Computed values

Zr(CH3O)(MeCp)2(CH3) adsorbed on Si-terminated ZrSi2(021) (axes c < a < b) was studied in detailed balance with unit sticking on optB88-vdW//rev-vdW-DF2 (remark: the same calculation in rev-vdW-DF2 missed its lab check on binding energies), where its log10 of the desorption rate constant in s⁻¹ (200 °C) equals 4.3, its log10 of the desorption rate constant in s⁻¹ (300 °C) equals 6.9 and its log10 of the desorption rate constant in s⁻¹ (400 °C) equals 8.7.
Within detailed balance with unit sticking on optB88-vdW//rev-vdW-DF2, CH3CCH adsorbed on Al/Ru-terminated RuAl(110) (remark: the same calculation in rev-vdW-DF2 missed its lab check on binding energies) is found to have a log10 of the desorption rate constant in s⁻¹ (200 °C) of -12.7, a log10 of the desorption rate constant in s⁻¹ (300 °C) of -7.4 and a log10 of the desorption rate constant in s⁻¹ (400 °C) of -3.7.
Within detailed balance with unit sticking on rev-vdW-DF2, Mo(PF3)6/β-Mo2N(001) (mixed Mo/N termination) (remark: this method missed its lab check on binding energies) is found to have a log10 of the desorption rate constant in s⁻¹ (200 °C) of 12.0, a log10 of the desorption rate constant in s⁻¹ (300 °C) of 12.8 and a log10 of the desorption rate constant in s⁻¹ (400 °C) of 13.4.
SiF4 surface species on a Mo5Si3(110) slab with silicon termination was studied in detailed balance with unit sticking on rev-vdW-DF2 (remark: this method missed its lab check on binding energies), where its log10 of the desorption rate constant in s⁻¹ (200 °C) equals 12.9, its log10 of the desorption rate constant in s⁻¹ (300 °C) equals 13.2 and its log10 of the desorption rate constant in s⁻¹ (400 °C) equals 13.3.
Hacac adsorbed on Al/Cu-terminated η2-CuAl(001) (axes b < c < a) (Hacac: acetylacetone (enol)) was studied in detailed balance with unit sticking on RPBE//rev-vdW-DF2 (remark: the same calculation in rev-vdW-DF2 missed its lab check on binding energies), where its log10 of the desorption rate constant in s⁻¹ (200 °C) equals 8.9, its log10 of the desorption rate constant in s⁻¹ (300 °C) equals 10.7 and its log10 of the desorption rate constant in s⁻¹ (400 °C) equals 12.0.
Al(CH3)2Cl adsorbed on Al-terminated NiAl(100) was studied in detailed balance with unit sticking on RPBE//rev-vdW-DF2 (remark: the same calculation in rev-vdW-DF2 missed its lab check on binding energies), where its log10 of the desorption rate constant in s⁻¹ (200 °C) equals 7.0, its log10 of the desorption rate constant in s⁻¹ (300 °C) equals 8.8 and its log10 of the desorption rate constant in s⁻¹ (400 °C) equals 10.1.
Within detailed balance with unit sticking on rev-vdW-DF2, Si2Cl6* on ScSi(010) (Sc/Si termination, cell with c < a < b) (remark: this method missed its lab check on binding energies; some starts fell apart, so it may be short-lived) is found to have a log10 of the desorption rate constant in s⁻¹ (200 °C) of -22.9, a log10 of the desorption rate constant in s⁻¹ (300 °C) of -16.0 and a log10 of the desorption rate constant in s⁻¹ (400 °C) of -11.2.
SiI3CH2CHCH2 adsorbed on Co/Si-terminated CoSi2(110) was studied in detailed balance with unit sticking on r²SCAN+rVV10//rev-vdW-DF2 (remark: the same calculation in rev-vdW-DF2 missed its lab check on binding energies), where its log10 of the desorption rate constant in s⁻¹ (200 °C) equals -0.3, its log10 of the desorption rate constant in s⁻¹ (300 °C) equals 3.3 and its log10 of the desorption rate constant in s⁻¹ (400 °C) equals 5.8.
BH2N(C(CH3)(NCH3))(CH3)(ad) on the iridium (111) crystal face was studied in detailed balance with unit sticking on rev-vdW-DF2 (remark: this method missed its lab check on binding energies; a bond is so stretched that an adsorbate may be little more than its pieces; a lower, chelated state may have been missed; some starts fell apart, so it may be short-lived), where its log10 of the desorption rate constant in s⁻¹ (400 °C) equals -1.2.
CH3NCH2 at Al-terminated ZrAl3(110) (D0₂₃ phase) was studied in detailed balance with unit sticking on optB88-vdW//rev-vdW-DF2 (remark: the same calculation in rev-vdW-DF2 missed its lab check on binding energies), where its log10 of the desorption rate constant in s⁻¹ (200 °C) equals 1.2, its log10 of the desorption rate constant in s⁻¹ (300 °C) equals 4.1 and its log10 of the desorption rate constant in s⁻¹ (400 °C) equals 6.2.
Within detailed balance with unit sticking on r²SCAN+rVV10//rev-vdW-DF2, adsorbed HfF4 on Hf/N-terminated HfN(100) (remark: the same calculation in rev-vdW-DF2 missed its lab check on binding energies) is found to have a log10 of the desorption rate constant in s⁻¹ (200 °C) of -24.5, a log10 of the desorption rate constant in s⁻¹ (300 °C) of -17.3 and a log10 of the desorption rate constant in s⁻¹ (400 °C) of -12.2.
Within detailed balance with unit sticking on r²SCAN+rVV10//rev-vdW-DF2, AlH2Cl adsorbed on Al-terminated Ni2Al3(10-11) (remark: the same calculation in rev-vdW-DF2 missed its lab check on binding energies) is found to have a log10 of the desorption rate constant in s⁻¹ (200 °C) of -8.8, a log10 of the desorption rate constant in s⁻¹ (300 °C) of -4.4 and a log10 of the desorption rate constant in s⁻¹ (400 °C) of -1.3.
Within detailed balance with unit sticking on optB88-vdW//rev-vdW-DF2, CH3CHCHN(CH3)CH3 adsorbed on Al/Cu-terminated θ-CuAl2(101) (remark: the same calculation in rev-vdW-DF2 missed its lab check on binding energies) is found to have a log10 of the desorption rate constant in s⁻¹ (200 °C) of 7.5, a log10 of the desorption rate constant in s⁻¹ (300 °C) of 9.2 and a log10 of the desorption rate constant in s⁻¹ (400 °C) of 10.4.
BH2I on Mo(111) was studied in detailed balance with unit sticking on optB88-vdW//rev-vdW-DF2 (remark: the same calculation in rev-vdW-DF2 missed its lab check on binding energies; some starts fell apart, so it may be short-lived), where its log10 of the desorption rate constant in s⁻¹ (200 °C) equals 8.8, its log10 of the desorption rate constant in s⁻¹ (300 °C) equals 9.8 and its log10 of the desorption rate constant in s⁻¹ (400 °C) equals 10.5.
Within detailed balance with unit sticking on optB88-vdW//rev-vdW-DF2, PtF3 on Pt(111) (remark: the same calculation in rev-vdW-DF2 missed its lab check on binding energies) is found to have a log10 of the desorption rate constant in s⁻¹ (200 °C) of -18.3, a log10 of the desorption rate constant in s⁻¹ (300 °C) of -12.0 and a log10 of the desorption rate constant in s⁻¹ (400 °C) of -7.6.
CF3C(O)CCOH on Rh(100) was studied in detailed balance with unit sticking on optB88-vdW//rev-vdW-DF2 (remark: the same calculation in rev-vdW-DF2 missed its lab check on binding energies), where its log10 of the desorption rate constant in s⁻¹ (200 °C) equals -26.8, its log10 of the desorption rate constant in s⁻¹ (300 °C) equals -18.6 and its log10 of the desorption rate constant in s⁻¹ (400 °C) equals -12.9.
Ru(chd)(CO)3 adsorbed on Ru(10-15) (chd: 1,3-cyclohexadiene) was studied in detailed balance with unit sticking on RPBE//rev-vdW-DF2 (remark: the same calculation in rev-vdW-DF2 missed its lab check on binding energies; some starts fell apart, so it may be short-lived), where its log10 of the desorption rate constant in s⁻¹ (200 °C) equals -1.0, its log10 of the desorption rate constant in s⁻¹ (300 °C) equals 2.6 and its log10 of the desorption rate constant in s⁻¹ (400 °C) equals 5.0.
cyclo[CH(SiCl3)CHCHCHCH] adsorbed on Mo/Si-terminated tetragonal MoSi2(110) was studied in detailed balance with unit sticking on r²SCAN+rVV10//rev-vdW-DF2 (remark: the same calculation in rev-vdW-DF2 missed its lab check on binding energies; some starts fell apart, so it may be short-lived), where its log10 of the desorption rate constant in s⁻¹ (200 °C) equals -0.7, its log10 of the desorption rate constant in s⁻¹ (300 °C) equals 2.8 and its log10 of the desorption rate constant in s⁻¹ (400 °C) equals 5.3.
Within detailed balance with unit sticking on r²SCAN+rVV10//rev-vdW-DF2, CH3NC(CH3)NCH2 on Cu(111) (remark: the same calculation in rev-vdW-DF2 missed its lab check on binding energies) is found to have a log10 of the desorption rate constant in s⁻¹ (200 °C) of -2.5, a log10 of the desorption rate constant in s⁻¹ (300 °C) of 1.1 and a log10 of the desorption rate constant in s⁻¹ (400 °C) of 3.6.